monoclinic P21/c HfO₂ with 6.25% cation-site Ba doping and 3.12% of O sites vacant for charge compensation, in-plane lattice fixed to the polar phase's (001) plane at +2% biaxial strain, most stable orientation of this phase, one Hf₃₀Ba₂O₆₂ special quasirandom structure by LDA (remark: not checked against measurements) → shortest edge of the pseudocubic cell 5.072 Å, middle edge of the pseudocubic cell 5.101 Å, longest edge of the pseudocubic cell 5.330 Å
antipolar orthorhombic Pbca ZrO₂ with a chromium cation fraction of 12.5% and a compensating oxygen-vacancy concentration of 3.12% of O sites, no applied stress, one SQS realization with cell contents Zr₂₈Cr₄O₆₂ by LDA (remark: not checked against measurements) → shortest edge of the pseudocubic cell 4.976 Å, middle edge of the pseudocubic cell 4.994 Å, longest edge of the pseudocubic cell 5.152 Å